Calculated properties

1. InGaAlP3 (010) (Cm), film 5.9 angstroms in thickness: HSE06@PBE calculated smallest direct gap 1.549 eV
2. In2PAs (Pmm2), neutral P vacancy defect (Vac_P) (site 3 of 3), 24-atom simulation cell, with respect to the elemental phases: SevenNet-l3i5 (machine-learned potential) formation energy 1.9 eV
3. In, film, in (001) orientation,, around 7 angstroms thick, outermost indium swapped out for tin: optB86b-vdW (remark: doubtful) work function 4.0 eV
4. Sn2Si3C4Ge (P3m1), substitutional B impurity at the C site (B_C) (next to 3 Si and 1 Sn), 1 out of 16: MACE-MPA-0 (machine-learned potential) substitution energy -0.5 eV